Computed values

1. In7NP3As3 (space group Imm2, #44), Ti dopant on an In site (Ti_{In}) (site 7 of 7), 1-in-14 replacement: r2SCAN+D3(BJ) (remark: doubtful: the moment doesn't fit the electron count, so bands are partly filled on this k-mesh) net magnetic moment of the simulation cell (spin only) 0.875 Bohr magnetons, highest spin moment of any atom 0.655 Bohr magnetons
2. Co2Al5(11-20) slab (space group R-3m, #166), 6.9 Å thick: BEEF-vdW electronic DOS in a window of about ±0.2 eV centered on the Fermi energy 0.667 states/eV per atom, spin polarisation of the electronic states near the Fermi level -28.11 %, highest spin moment of any atom 1.227 Bohr magnetons
3. MgHfO3 (space group R-3), neutral Hf vacancy, 40-atom cell, from the pure elements: GGA-PBEsol defect formation energy 15.94 eV
4. L21 CeCu2In(110) slab, 7.0 Å thick: GGA-PBEsol work function φ 3.24 eV
5. SrCaZn2Si2(11-20) slab (space group P-3m1, #164), 8.4 Å thick: r²SCAN E_vac − E_VBM 3.65 eV
6. vacancy-ordered double perovskite Cs2TeBr6(111) slab (space group Fm-3m, #225), 6.3 Å thick: GGA-PBEsol electron affinity (EA) 3.77 eV
7. TiTaCo2(110) slab (space group P4/mmm, #123), 4.0 Å thick: r²SCAN mean distance to the closest neighbouring atom 2.449 Å, film thickness measured between the outermost atomic centers 2.186 Å, shortest nearest-neighbor distance 2.434 Å
8. Ba2Au4ZnGe3 (space group P-4m2, #115): LDA (remark: doubtful: it includes the strain energy of another functional's geometry) formation enthalpy -0.54 eV/atom
9. Ti2Rh (space group I4/mmm, #139), In dopant on a Rh site (In_{Rh}), 5.56% In-doped: mBEEF electronic DOS in a window of about ±0.4 eV centered on the Fermi energy 0.579 states/eV per atom
10. Mn8Co (space group I4/mmm), (110) surface, 10.4 Å film: GGA-PBEsol (remark: doubtful) magnetization M 0.34 μB/atom
11. Hf2Zr3Se10 (space group C2/m, #12), sheet, 1-layer-thick film: r2SCAN+D3(BJ)-ATM E_vac − E_VBM 5.94 eV
12. Hf4NbC2N3 (space group I4mm, #107), neutral Nb monovacancy (V_{Nb}), cell size N_atoms = 50: r²SCAN avg. 1NN radial relaxation around the defect (+ outward, − inward) 0.082 Å, maximum host-atom displacement Δr_max 0.142 Å